Within PET-MAD-S 1.6 (machine-learned potential), HfTiGaSi2 (Cm) is found to have an energy of mixing from Hf2GaSi2 and Ti2GaSi2 in the Immm structure of 9.193 meV/atom. A (101) slab of CaScAu4 (P4/mmm, tetragonal) (13.3 Å film) was studied in HISS, where its work function equals 4.19 eV. Within PET-OMat-S (machine-learned potential), HfRuNiZn (Pmmm) is found to have a bulk modulus of 168 GPa. Within r²SCAN+D3(BJ), Hf3TaS7Se (P3m1, trigonal) (remark: doubtful) is found to have a density of states within about 0.4 eV of the Fermi level of 0.211 states/eV per atom. Within HSE06, a neutral Sn-on-Se antisite in TiSn3S6Se2 (C2) (24-atom cell) is found to have a computed gap between filled and empty levels of 0.000 eV. The (11-20) surface of ZrNbCGe (P-3m1) (6.5 Å film) was studied in HSE06, where its density of states within about 0.2 eV of the Fermi level equals 0.422 states/eV per atom. Within PBEsol, TiAgIn (C2/m, monoclinic) is found to have a density of states within about 0.2 eV of the Fermi level of 0.766 states/eV per atom, a spin polarisation near the Fermi level of -13.21 % and a largest spin moment on one atom of 0.291 μB. Within MACE-MPA-0 (machine-learned potential), a neutral Ba-site vacancy in Ba2SrTi3O9 (Cmm2, orthorhombic) (30-atom cell, from the pure elements) is found to have a defect formation energy of 8.09 eV.